monoclinic Ba6PSb3 (P21/c, #14) by r2SCAN+rVV10 -> V_zz at the P nucleus 1.81 ×10²¹ V/m², P quadrupolar asymmetry parameter η_Q 0.44
orthorhombic AsRuTa (Pnma, #62) by r²SCAN -> G-modulus 90.9 GPa, E 243 GPa, transverse contraction ratio 0.34, ρ 13 g/cc, modulus of hydrostatic compression 251 GPa, universal anisotropy index A^U 0.31
trigonal Ca2Pd6Sn (P-3m1, #164) by r²SCAN -> density of states at the Fermi energy including spin-orbit interaction 0.33 per eV per atom
orthorhombic silver sulfide (Ag2S) (P212121, #19) by r²SCAN -> ρ 7.50 g/cc [lab value: Ag2S (acanthite, P21/c): density = 7.22 g/cm³]